First-principles data

crystal  space group  functional  result
monoclinic Ba$_2$Ga$_4$Te$_3$Se$_5$  Pm, No. 6  LDA  m$_h$* (harmonic average over directions) 0.683 m_e; mixing energy relative to BaGa$_2$Te$_4$ and BaGa$_2$Se$_4$ in the Cccm structure 10.22 meV/atom
rhombohedral InAl$_4$Sb$_3$As$_2$  R3m, No. 160  r²SCAN  m$_h$* (harmonic average over directions) 0.209 m_e